First-principles data

Crystal  Case  Theory  Remark  E_V-referenced ε(+2/+1) of bixbyite In2O3 [eV]  E_V-referenced ε(+2/0) of bixbyite In2O3 [eV]
O vacancy near the interface of amorphous Al2O3 on the (001) surface of bixbyite In2O3  z = 5.2 Å into amorphous Al2O3, with z = 0 at interface 1  HISS  one site in one model; one charge is only metastable; the defect moves or rebonds away from this site; a lower structure may be missing; the same calculation in HSE06 missed its lab check  5.66  5.28